Calculated properties

the gas-phase reaction VMe4 + NH3 → VMe3(NH2) + CH4; transition-state theory on PBE0-D3(BJ) (remark: not checked against measurements; the barrier from the reactants' complex may be much higher); log10 of the pseudo-first-order rate constant in s⁻¹ at 100 Pa of co-reactant and 200 °C -4.7; log10 of the pseudo-first-order rate constant in s⁻¹ at 100 Pa of co-reactant and 300 °C -3.5; log10 of the pseudo-first-order rate constant in s⁻¹ at 100 Pa of co-reactant and 400 °C -2.6
gas-phase reaction Co(acac)2 + H2 → CoH(acac) + Hacac, acac: acetylacetonato; transition-state theory on PBE0-D3(BJ) (remark: not checked against measurements; the saddle lies below the separated products; oxidative addition wasn't searched); log10 of the pseudo-first-order rate constant in s⁻¹ at 100 Pa of co-reactant and 200 °C -7.6; log10 of the pseudo-first-order rate constant in s⁻¹ at 100 Pa of co-reactant and 300 °C -5.4; log10 of the pseudo-first-order rate constant in s⁻¹ at 100 Pa of co-reactant and 400 °C -3.9
the gas-phase reaction TeI2 + NH3 → TeI(NH2) + HI; transition-state theory on PBE0-D3(BJ)//ωB97M-V (remark: not checked against measurements; the saddle lies below the separated products; the barrier from the reactants' complex may be much higher); log10 of the pseudo-first-order rate constant in s⁻¹ at 100 Pa of co-reactant and 200 °C -4.9; log10 of the pseudo-first-order rate constant in s⁻¹ at 100 Pa of co-reactant and 300 °C -3.7; log10 of the pseudo-first-order rate constant in s⁻¹ at 100 Pa of co-reactant and 400 °C -2.8
the gas-phase reaction SiH3(NsBu2) + HF → SiH2F(NsBu2) + H2; transition-state theory on CCSD(T)//PBE0-D3(BJ) (remark: not checked against measurements; the barrier from the reactants' complex may be much higher); log10 of the pseudo-first-order rate constant in s⁻¹ at 100 Pa of co-reactant and 200 °C -11.0; log10 of the pseudo-first-order rate constant in s⁻¹ at 100 Pa of co-reactant and 300 °C -8.7; log10 of the pseudo-first-order rate constant in s⁻¹ at 100 Pa of co-reactant and 400 °C -7.0
gas-phase reaction Ti(OtBu)4 + NH3 → Ti(NH2)(OtBu)3 + tBuOH; transition-state theory on ωB97M-V//PBE0-D3(BJ) (remark: not checked against measurements; the saddle lies below the separated products; the barrier from the reactants' complex may be much higher); log10 of the pseudo-first-order rate constant in s⁻¹ at 100 Pa of co-reactant and 200 °C -6.3; log10 of the pseudo-first-order rate constant in s⁻¹ at 100 Pa of co-reactant and 300 °C -4.9; log10 of the pseudo-first-order rate constant in s⁻¹ at 100 Pa of co-reactant and 400 °C -3.9
gas-phase reaction IrCp(cod) + NH3 → Ir(NH2)(cod) + CpH, cod: 1,5-cyclooctadiene; transition-state theory on r2SCAN-D4//ωB97M-V (remark: not checked against measurements; the saddle lies below the separated products; a species has a lower, rearranged form; the barrier from the reactants' complex may be much higher); log10 of the pseudo-first-order rate constant in s⁻¹ at 100 Pa of co-reactant and 200 °C -14.2; log10 of the pseudo-first-order rate constant in s⁻¹ at 100 Pa of co-reactant and 300 °C -10.2; log10 of the pseudo-first-order rate constant in s⁻¹ at 100 Pa of co-reactant and 400 °C -7.4
gas-phase reaction InMe2(OiPr) + H2O → InMe(OH)(OiPr) + CH4; transition-state theory on PBE0-D3(BJ) (remark: not checked against measurements; the barrier from the reactants' complex may be much higher); log10 of the pseudo-first-order rate constant in s⁻¹ at 100 Pa of co-reactant and 200 °C -3.9; log10 of the pseudo-first-order rate constant in s⁻¹ at 100 Pa of co-reactant and 300 °C -2.8; log10 of the pseudo-first-order rate constant in s⁻¹ at 100 Pa of co-reactant and 400 °C -2.1
gas-phase reaction SiMe3(NHSiMe3) + H2O → SiMe3(OH) + SiMe3(NH2); transition-state theory on CCSD(T)//PBE0-D3(BJ) (remark: not checked against measurements; the barrier from the reactants' complex may be much higher); log10 of the pseudo-first-order rate constant in s⁻¹ at 100 Pa of co-reactant and 200 °C -11.5; log10 of the pseudo-first-order rate constant in s⁻¹ at 100 Pa of co-reactant and 300 °C -9.2; log10 of the pseudo-first-order rate constant in s⁻¹ at 100 Pa of co-reactant and 400 °C -7.6
gas-phase reaction AuMe3(PMe3) + HF → AuMe2F(PMe3) + CH4; transition-state theory on CCSD(T)//PBE0-D3(BJ) (remark: not checked against measurements; the barrier from the reactants' complex may be much higher); log10 of the pseudo-first-order rate constant in s⁻¹ at 100 Pa of co-reactant and 200 °C -5.4; log10 of the pseudo-first-order rate constant in s⁻¹ at 100 Pa of co-reactant and 300 °C -4.0; log10 of the pseudo-first-order rate constant in s⁻¹ at 100 Pa of co-reactant and 400 °C -3.0
gas-phase reaction P(OEt)3 + NH3 → P(NH2)(OEt)2 + EtOH; transition-state theory on PBE0-D3(BJ) (remark: not checked against measurements; the barrier from the reactants' complex may be much higher); log10 of the pseudo-first-order rate constant in s⁻¹ at 100 Pa of co-reactant and 200 °C -20.1; log10 of the pseudo-first-order rate constant in s⁻¹ at 100 Pa of co-reactant and 300 °C -16.3; log10 of the pseudo-first-order rate constant in s⁻¹ at 100 Pa of co-reactant and 400 °C -13.5
gas-phase reaction SiH2Me2 + NH3 → SiHMe2(NH2) + H2; transition-state theory on r2SCAN-D4//PBE0-D3(BJ) (remark: not checked against measurements; the barrier from the reactants' complex may be much higher); log10 of the pseudo-first-order rate constant in s⁻¹ at 100 Pa of co-reactant and 200 °C -14.3; log10 of the pseudo-first-order rate constant in s⁻¹ at 100 Pa of co-reactant and 300 °C -11.3; log10 of the pseudo-first-order rate constant in s⁻¹ at 100 Pa of co-reactant and 400 °C -9.2
gas-phase reaction BiEt3 + H2O → BiEt2(OH) + C2H6; transition-state theory on CCSD(T)//PBE0-D3(BJ) (remark: not checked against measurements; the barrier from the reactants' complex may be much higher); log10 of the pseudo-first-order rate constant in s⁻¹ at 100 Pa of co-reactant and 200 °C -16.0; log10 of the pseudo-first-order rate constant in s⁻¹ at 100 Pa of co-reactant and 300 °C -12.7; log10 of the pseudo-first-order rate constant in s⁻¹ at 100 Pa of co-reactant and 400 °C -10.3